Calculations on BaPbHgO2Br2 in Cm with DFT (LDA) (remark: doubtful: it includes the strain energy of another functional's geometry) yield a formation energy per atom of -1.71 eV per atom. With GFN1-xTB (tight binding), we obtain for SnSi$_{3}$ in P$\bar{3}$m1 (remark: without LO-TO splitting) a highest phonon wavenumber at q = 0 (without LO–TO splitting) of 458 cm^-1.